Calculated properties

LaYMo2N6 (Pm) was studied in PET-OMAD-S (machine-learned potential) (remark: doubtful: the cell and its end members may not have kept one structure), where its alloy formation enthalpy from the P21/m parent compounds YMoN$_3$ and LaMoN$_3$ equals 6.749 meV/atom.